Calculated properties

| Formula | Symmetry | Theory | Average electron effective mass [mₑ] |
|---|---|---|---|
| RaSr3Co4O12 | P1 | r²SCAN+U | 20.00 |
| MnPm2Cl8 | C2/m, no. 12 | r²SCAN+U+rVV10 | 1.90 |
| C10H8ClNO | P-1, no. 2 | r²SCAN+rVV10 | 7.40 |
| C10H13BrN2O4 | P21 | r²SCAN+rVV10 | 11.00 |